With RPBE on r2SCAN geometries, we obtain for substitutional yttrium on an titanium site in a-Ti<sub>35</sub>Al<sub>15</sub>N<sub>50</sub> (mean over sites) (remark: not checked against measurements; a learned potential made the glass; other atoms move most in some hops; some hops end in hardly any well; only 2 sites gave a value; sites were chosen for an easy hop of the host's atom) a jump barrier into an adjacent titanium vacancy of 0.40 eV. With RPBE on r2SCAN geometries, we obtain for substitutional boron on an titanium site in a-TiB<sub>2</sub> (mean over sites) (remark: not checked against measurements; a learned potential made the glass; some hops don't start from their lowest state; some hops end in hardly any well; sites were chosen for an easy hop of the host's atom) a jump barrier into an adjacent titanium vacancy of 0.72 eV.